Simulation summary

When Cr substituting for Mn in Ba3Mn2O8 (space group R-3m) (1 in 4) is calculated with PBEsol, the net μ_spin per cell is 7 Bohr magnetons and the maximum local spin moment is 1.584 Bohr magnetons.
We ran PBE on a (010) slab of delta-Ni₂Si (5.6-Å-thick slab) and found that its calculated bandgap is 0.00 eV. Measurements on bulk Ni2Si (Pnma) find a band gap of 0 eV (metallic, no gap).
When a (001) slab of α-PtZr (12.8-Å-thick slab) is calculated with PBEsol, the mean nearest-neighbor separation is 2.706 Å, the geometric slab thickness excluding atomic radii is 10.52 Å and the smallest interatomic separation is 2.676 Å.
We ran PBE+D3(BJ) on a sheet of tungsten rhenium sulfide (WReS₄) (space group Cm) (2 layers thick) and found that its mean nearest-neighbor separation is 2.392 Å, its separation of the outermost nuclei along the surface normal is 9.337 Å and its avg. interlayer spacing is 6.056 Å.
When a (110) film of tin oxide (SnO₂) (thickness ≈ 7 Å) is calculated with PBE, the conduction band minimum below the vacuum level is 5.29 eV.
We ran r2SCAN on tin at the antimony position (7-fold site) in molybdenum antimonide (Mo₃Sb₇) (space group Im3̄m) (3.57% Sn doping) and found that its lattice constant a is 9.622 Å, its average of the 7 shortest interatomic distances from the doping site is 2.972 Å and its atomic volume change ΔΩ/Ω_0 is 0.042 %.
We ran TPSS on a (112̄0) slab of Zn₃MgS₂Se₂ (space group P3m1) (9.8-Å-thick slab) and found that its ionisation energy is 5.87 eV.
When rock-salt CaO (space group Fm-3m) is calculated with PBEsol, the E_f is -3.07 eV atom⁻¹. As measured, CaO (Fm-3m) has a formation enthalpy of -635.5 kJ/mol (cubic, 293 K).
When 2H-SiC (space group P63mc) is calculated with Tersoff (force field), the bulk modulus B is 224 GPa. Experimentally, SiC (phase not stated) has a bulk modulus of 230.2 GPa (Birch-Murnaghan fit to 68.4 GPa with K0' = 4, diamond anvil cell compression).
We ran vdW-DF2 on a (010) slab of nickel silicide (NiSi) (space group Pmmn) (11.5-Å-thick slab) and found that its E_surf is 1.09 J/m².
We ran PET-OMat-S (machine-learned potential) on neutral hydrogen in an interstitial position in TaHfS₃Se (space group P3m1) (supercell size: 24 atoms, reference: pure elements) (remark: doubtful: it includes the strain energy of another functional's geometry) and found that its formation energy E_f is 0.34 eV.
When the (010) surface of Ag3O4 (space group P21/c) (9.3 Å film) is calculated with PBE, the work function is 6.16 eV.